Calculated properties

HfZrN2 (P4/mmm, No. 123) was studied in WC (remark: doubtful: it includes the strain energy of another functional's geometry), where its ΔH_mix relative to ZrN (Fm-3m) and HfN (Fm-3m) equals -2.253 meV atom⁻¹.
Hf3ZrN4 (Pm-3m) was studied in WC (remark: doubtful: it includes the strain energy of another functional's geometry), where its ΔH_mix relative to ZrN (Fm-3m) and HfN (Fm-3m) equals -1.773 meV atom⁻¹.